Simulation summary

When the (112̄0) surface of CuPt-ordered In₀.₅Al₀.₅P (8.0-Å-thick slab) is calculated with PET-MAD-S 1.6+D3(BJ) (machine-learned potential), the specific surface energy is 0.9 J m⁻².
When the (100) surface of GaIn₂Sb₃ in No. 119 (9.2-Å-thick slab) is calculated with PBE, the specific surface energy is 0.4 J m⁻².
We ran EAM (force field) on the (001) surface of face-centered cubic elemental ruthenium (3.7-Å-thick slab) and found that its specific surface energy is 2.9 J m⁻².
We ran rigid-ion Morse (force field) on the (110) surface of stishovite (silicon(IV) oxide) (5.9-Å-thick slab) and found that its specific surface energy is 1.6 J m⁻². Experimentally, SiO2 (amorphous) has a mean surface energy of 0.26 J/m² (296 K, total surface energy, anhydrous, heat of solution).
When the (100) surface of o-hafnium dioxide in No. 29 (10.4-Å-thick slab) is calculated with PET-MAD-S 1.6 (machine-learned potential), the specific surface energy is 1.5 J m⁻².
When the (010) surface of HfTi3N4 in C2/m (7.6 Å film) is calculated with PET-OMAD-S (machine-learned potential), the specific surface energy is 2.9 J m⁻².
We ran PET-OMAD-S (machine-learned potential) on the (100) surface of theta-CuAl₂ in No. 140 (9.1-Å-thick slab) and found that its specific surface energy is 1.5 J m⁻².
We ran LAK on the (110) surface of calcium boride in No. 221 (14.6-Å-thick slab) (remark: doubtful: it includes the strain energy of another functional's geometry) and found that its specific surface energy is 3.2 J m⁻².